Simulation summary

Calculations on C₈H₅FeNO₂S [P2₁/m] with r²SCAN+rVV10 yield a field gradient Vzz (N) of -0.58 ×10²¹ V/m², a field gradient's asymmetry (N) of 0.20, a quadrupole coupling size (N) of 0.285 MHz, a highest NQR line (N) of 0.228 MHz, a field gradient Vzz (Fe) of 9.12 ×10²¹ V/m² and a field gradient's asymmetry (Fe) of 0.37. Calculations on Y₂Zr₂O₅Se₂ [I4/mmm] with r2SCAN yield a field gradient Vzz (Se) of -0.25 ×10²¹ V/m² and a field gradient's asymmetry (Se) of 0.00. Calculations on tungsten(IV) oxide [P4₂/mnm] with r²SCAN+U yield a field gradient Vzz (W) of 33.8 ×10²¹ V/m², a field gradient's asymmetry (W) of 0.58, a field gradient Vzz (O) of -2.23 ×10²¹ V/m², a field gradient's asymmetry (O) of 0.46, a quadrupole coupling size (O) of 1.38 MHz and a highest NQR line (O) of 0.398 MHz. With r2SCAN, we obtain for CaB4O6F2 [P-1] a field gradient Vzz (Ca) of -1.14 ×10²¹ V/m², a field gradient's asymmetry (Ca) of 0.77, a quadrupole coupling size (Ca) of 1.13 MHz and a highest NQR line (Ca) of 0.226 MHz. With r2SCAN, we obtain for CaScMgPt₂ [I4̄m2] a field gradient Vzz (Ca) of 2.15 ×10²¹ V/m², a field gradient's asymmetry (Ca) of 0.00, a quadrupole coupling size (Ca) of 2.12 MHz, a highest NQR line (Ca) of 0.455 MHz, a field gradient Vzz (Sc) of 1.49 ×10²¹ V/m² and a field gradient's asymmetry (Sc) of 0.00. With r2SCAN, we obtain for YSc3Ni2 [Pmc21] a field gradient Vzz (Y) of 5.03 ×10²¹ V/m² and a field gradient's asymmetry (Y) of 0.94. Calculations on YIr₂Al₄ [Pnma] with r2SCAN yield a field gradient Vzz (Y) of 5.66 ×10²¹ V/m² and a field gradient's asymmetry (Y) of 0.14. Calculations on sodium carbodiimide [C2/m] with r2SCAN yield a field gradient Vzz (Na) of 0.82 ×10²¹ V/m², a field gradient's asymmetry (Na) of 0.26, a quadrupole coupling size (Na) of 2.07 MHz, a highest NQR line (Na) of 1.05 MHz, a field gradient Vzz (C) of -3.99 ×10²¹ V/m² and a field gradient's asymmetry (C) of 0.01. Calculations on VMo₅Al₂ [P4̄m2] with r2SCAN yield a field gradient Vzz (V) of 2.45 ×10²¹ V/m², a field gradient's asymmetry (V) of 0.00, a quadrupole coupling size (V) of 3.08 MHz, a highest NQR line (V) of 0.661 MHz, a field gradient Vzz (Al) of 0.29 ×10²¹ V/m² and a field gradient's asymmetry (Al) of 0.81. Calculations on SrPd3Si2 [Imma] with r2SCAN yield a field gradient Vzz (Sr) of 8.44 ×10²¹ V/m², a field gradient's asymmetry (Sr) of 0.21, a quadrupole coupling size (Sr) of 62.3 MHz, a highest NQR line (Sr) of 10.3 MHz, a field gradient Vzz (Si) of 2.27 ×10²¹ V/m² and a field gradient's asymmetry (Si) of 0.64. With r2SCAN, we obtain for AgGaGeS4 [I-4] a field gradient Vzz (Ag) of 4.78 ×10²¹ V/m², a field gradient's asymmetry (Ag) of 0.00, a field gradient Vzz (Ga) of -0.057 ×10²¹ V/m², a field gradient's asymmetry (Ga) of 0.00, a quadrupole coupling size (Ga) of 0.237 MHz and a highest NQR line (Ga) of 0.118 MHz. Calculations on Sc₂InIrO₈ [Cmmm] with r2SCAN yield a field gradient Vzz (Sc) of -2.41 ×10²¹ V/m², a field gradient's asymmetry (Sc) of 0.06, a quadrupole coupling size (Sc) of 12.8 MHz, a highest NQR line (Sc) of 2.75 MHz, a field gradient Vzz (In) of -22.8 ×10²¹ V/m² and a field gradient's asymmetry (In) of 0.61. Calculations on SrCaIn₄O₈ [R3m] with r2SCAN yield a field gradient Vzz (Sr) of -1.78 ×10²¹ V/m², a field gradient's asymmetry (Sr) of 0.00, a quadrupole coupling size (Sr) of 13.2 MHz, a highest NQR line (Sr) of 2.19 MHz, a field gradient Vzz (Ca) of -2.59 ×10²¹ V/m² and a field gradient's asymmetry (Ca) of 0.00. With r2SCAN, we obtain for Hf₈MnPd₃ [P4/mmm] a field gradient Vzz (Mn) of -1.24 ×10²¹ V/m², a field gradient's asymmetry (Mn) of 0.00, a quadrupole coupling size (Mn) of 9.90 MHz and a highest NQR line (Mn) of 2.97 MHz. Calculations on K2CdGeTe4 [I-42m] with r²SCAN+rVV10 yield a field gradient Vzz (K) of 1.54 ×10²¹ V/m², a field gradient's asymmetry (K) of 0.60, a quadrupole coupling size (K) of 2.24 MHz, a highest NQR line (K) of 1.19 MHz, a field gradient Vzz (Cd) of -3.60 ×10²¹ V/m² and a field gradient's asymmetry (Cd) of 0.00. With r2SCAN, we obtain for NbWAl6 [P4/mmm] a field gradient Vzz (Nb) of -7.71 ×10²¹ V/m², a field gradient's asymmetry (Nb) of 0.00, a quadrupole coupling size (Nb) of 59.7 MHz, a highest NQR line (Nb) of 9.94 MHz, a field gradient Vzz (W) of -26.8 ×10²¹ V/m² and a field gradient's asymmetry (W) of 0.00. With r2SCAN, we obtain for CaCF [C2/m] a field gradient Vzz (F) of -1.65 ×10²¹ V/m² and a field gradient's asymmetry (F) of 0.36. With r²SCAN+U, we obtain for AgCrF₆ [P1̄] a field gradient Vzz (Ag) of -18.4 ×10²¹ V/m², a field gradient's asymmetry (Ag) of 0.36, a field gradient Vzz (Cr) of -7.79 ×10²¹ V/m², a field gradient's asymmetry (Cr) of 0.85, a quadrupole coupling size (Cr) of 28.3 MHz and a highest NQR line (Cr) of 15.7 MHz. Calculations on CaAgAu [C2/m] with r2SCAN yield a field gradient Vzz (Ca) of 0.69 ×10²¹ V/m², a field gradient's asymmetry (Ca) of 0.12, a quadrupole coupling size (Ca) of 0.683 MHz, a highest NQR line (Ca) of 0.146 MHz, a field gradient Vzz (Ag) of 5.19 ×10²¹ V/m² and a field gradient's asymmetry (Ag) of 0.17. With r2SCAN, we obtain for MgGa4Al [P6/mmm] a field gradient Vzz (Mg) of -0.64 ×10²¹ V/m², a field gradient's asymmetry (Mg) of 0.05, a quadrupole coupling size (Mg) of 3.07 MHz, a highest NQR line (Mg) of 0.922 MHz, a field gradient Vzz (Ga) of 2.47 ×10²¹ V/m² and a field gradient's asymmetry (Ga) of 0.12. With r²SCAN+rVV10, we obtain for CaYAgTe₃ [P2₁/m] a field gradient Vzz (Y) of 1.47 ×10²¹ V/m² and a field gradient's asymmetry (Y) of 0.82. Calculations on LiPaBr₆ [C2] with r²SCAN+rVV10 yield a field gradient Vzz (Li) of -0.043 ×10²¹ V/m², a field gradient's asymmetry (Li) of 0.37, a quadrupole coupling size (Li) of 0.042 MHz, a highest NQR line (Li) of 0.021 MHz, a field gradient Vzz (Pa) of -3.00 ×10²¹ V/m² and a field gradient's asymmetry (Pa) of 0.47. With r²SCAN+U+rVV10, we obtain for RbScVCl₆ [P3̄1c] a field gradient Vzz (Cl) of -5.91 ×10²¹ V/m², a field gradient's asymmetry (Cl) of 0.29, a quadrupole coupling size (Cl) of 11.7 MHz and a highest NQR line (Cl) of 5.92 MHz. With r2SCAN, we obtain for K4NaHg3F12 [Im-3m] a field gradient Vzz (K) of -0.62 ×10²¹ V/m², a field gradient's asymmetry (K) of 0.00, a quadrupole coupling size (K) of 0.899 MHz, a highest NQR line (K) of 0.450 MHz and a field gradient Vzz (Na) of 0.00 ×10²¹ V/m². With r2SCAN, we obtain for Ni₂Cu₆Au [R3̄m] a field gradient Vzz (Ni) of 0.53 ×10²¹ V/m², a field gradient's asymmetry (Ni) of 0.00, a quadrupole coupling size (Ni) of 2.07 MHz, a highest NQR line (Ni) of 1.04 MHz, a field gradient Vzz (Cu) of 1.76 ×10²¹ V/m² and a field gradient's asymmetry (Cu) of 0.16. With r2SCAN, we obtain for Rh4Zn2InGa [P4/mmm] a field gradient Vzz (Ga) of 0.03 ×10²¹ V/m². Calculations on GdY3Ni4 [Pm] with r2SCAN yield a field gradient Vzz (Gd) of -9.30 ×10²¹ V/m², a field gradient's asymmetry (Gd) of 0.54, a quadrupole coupling size (Gd) of 286 MHz and a highest NQR line (Gd) of 150 MHz. Calculations on Ag₂CoBr₄ [I4̄2m] with r²SCAN+U+rVV10 yield a field gradient Vzz (Ag) of 4.75 ×10²¹ V/m², a field gradient's asymmetry (Ag) of 0.73, a field gradient Vzz (Co) of 2.40 ×10²¹ V/m², a field gradient's asymmetry (Co) of 0.00, a quadrupole coupling size (Co) of 24.3 MHz and a highest NQR line (Co) of 5.21 MHz. Calculations on CaWON₂ [Pmc2₁] with r2SCAN yield a field gradient Vzz (O) of 2.59 ×10²¹ V/m², a field gradient's asymmetry (O) of 0.93, a quadrupole coupling size (O) of 1.60 MHz and a highest NQR line (O) of 0.428 MHz. Calculations on Hf₃CoNi₂Al₃ [P6̄2m] with r2SCAN yield a field gradient Vzz (Al) of 0.36 ×10²¹ V/m², a field gradient's asymmetry (Al) of 0.12, a quadrupole coupling size (Al) of 1.28 MHz and a highest NQR line (Al) of 0.383 MHz. With r2SCAN, we obtain for CsRe₃O₆F₁₀ [P1̄] a field gradient Vzz (Cs) of -2.50 ×10²¹ V/m², a field gradient's asymmetry (Cs) of 0.50, a quadrupole coupling size (Cs) of 0.207 MHz and a highest NQR line (Cs) of 0.043 MHz. Calculations on Y₂NiRh₄As₃ [P4̄m2] with r2SCAN yield a field gradient Vzz (Y) of -1.95 ×10²¹ V/m², a field gradient's asymmetry (Y) of 0.09, a field gradient Vzz (Ni) of 0.26 ×10²¹ V/m², a field gradient's asymmetry (Ni) of 0.00, a quadrupole coupling size (Ni) of 1.00 MHz and a highest NQR line (Ni) of 0.500 MHz.